Computed values

KFeSeS (C2) by DFT-r2SCAN -> Curie temperature TC 343 K, mean-field critical temperature 1910 K, Weiss constant θ -2200 K, energy width of the spin-wave spectrum 232 meV
O4TiV (C2221) by r2SCAN+U -> Curie temperature TC 49 K, mean-field critical temperature 81 K, Weiss constant θ 81 K, energy width of the spin-wave spectrum 81 meV, magnon stiffness constant D 76 meV Å², exchange stiffness 0.45 pJ/m
IrO3Sr (R-3c) by DFT-r2SCAN -> Curie temperature TC 277 K, mean-field critical temperature 433 K, Weiss constant θ 433 K, energy width of the spin-wave spectrum 629 meV
Ba3MgO9Pt2 (P-3m1) by DFT-r2SCAN -> Curie temperature TC 234 K, mean-field critical temperature 327 K, Weiss constant θ 327 K, energy width of the spin-wave spectrum 347 meV